{"compound": "HgZnS2", "space_group": "R3m", "system": "(11-20) surface, 4.0 Å film", "method": "mBEEF", "ionization potential [eV]": 6.33}
{"compound": "Mg2SeI2", "space_group": "P-3m1", "system": "2D sheet, 3-layer stack", "method": "rVV10", "ionization potential [eV]": 6.23}
{"compound": "monoclinic Cu2SiS3(010)", "system": "16.6 Å slab", "method": "DFT-r2SCAN", "ionization potential [eV]": 5.42}
{"compound": "TeSe(010)", "space_group": "P212121", "system": "6.6 Å slab", "method": "HSEsol", "remark": "doubtful: this k-mesh is coarse for a metal", "ionization potential [eV]": 5.03}
{"compound": "Li4SeO5(001)", "space_group": "C2/c", "system": "3.9 Å slab", "method": "TASK", "ionization potential [eV]": 5.50}
{"compound": "W5S7Se3", "system": "Sb atom occupying a S lattice site (site 3 of 7) in a sheet, on 1 of 14 sublattice sites", "method": "HISS", "ionization potential [eV]": 5.83}
{"compound": "CaNi2O5", "space_group": "Pmmn", "system": "(100) surface, 5.4 Å film", "method": "DFT-HSE06", "ionization potential [eV]": 5.74}
{"compound": "K3NbSe2Te2(110)", "space_group": "Fmm2", "system": "16.2 Å slab", "method": "r2SCAN+D3(BJ)", "ionization potential [eV]": 5.37}
{"compound": "SrGaAlSe4(101)", "space_group": "P4/nbm", "system": "7.2 Å slab", "method": "PBEsol+D3", "ionization potential [eV]": 5.54}
{"compound": "Cs3ReO4(100)", "space_group": "I-42m", "system": "10.1 Å slab", "method": "DFT-HSE06", "ionization potential [eV]": 3.57}
{"compound": "ZnV2O6", "space_group": "Amm2", "system": "(110) surface, 3.7 Å film", "method": "DFT-PBEsol", "ionization potential [eV]": 7.55}
{"compound": "InGaSSe2", "space_group": "R3m", "system": "2D sheet, number of layers: 1", "method": "vdW-DF2", "remark": "doubtful", "ionization potential [eV]": 5.52}